DFT results

| crystal | space group | experimental value | functional | remark | formation enthalpy [eV per atom] |
|---|---|---|---|---|---|
| TaAu3 intermetallic | P-6m2 | - | RPA@r²SCAN | - | 0.00 |
| CsCa4P2As | P4/mmm | - | DFT-r2SCAN | - | -1.08 |
| PoTe3Se8 | P2/m | - | vdW-DF2 | - | 0.02 |
| SrZn2O3 (strontium zinc oxide) | Immm | - | PBEsol+D3 | - | -2.08 |
| Nb3AlC2N2 | P3m1 | - | SG4 | - | -0.42 |
| NaNO2 | Imm2 | formation enthalpy -85.9 kcal/mol (298 K) | DFT (LDA) | - | -1.23 |
| LiGeP | R3m | - | PET-OMAD-S (machine-learned potential) | - | -0.36 |
| CaCdZn2Te4 | P-4m2 | - | DFT-r2SCAN | - | -0.78 |
| ScSnSbTe4 | R3m | - | DFT-r2SCAN | doubtful: it includes the strain energy of another functional's geometry | -0.62 |
| Zn5In2S8 (zinc indium sulfide) | I-4m2 | - | r²SCAN+D3(BJ)-ATM | doubtful: it includes the strain energy of another functional's geometry | -0.94 |
| Au2Br3Cl | Pm | - | PBEsol+D3(BJ) | doubtful: it includes the strain energy of another functional's geometry | -0.22 |
| Sr4ZnTl | P4/mmm | - | r²SCAN+SOC | - | -0.27 |